Calculations on H_i in amorphous InGaZnO4 with a low mass density of 5.53 g/cm³ (in the -1 charge state, where hydrogen bonds to gallium at 1.74 Å and zinc at 1.83 and 2.14 Å and sits 2.58 Å from the nearest oxygen) with DFT (r2SCAN) (remark: a learned potential made the glass; this method's wavenumbers just missed their lab check) yield an ω_max of H (harmonic) of 1368 cm-1 and a q_Bader(H) of -0.48 e.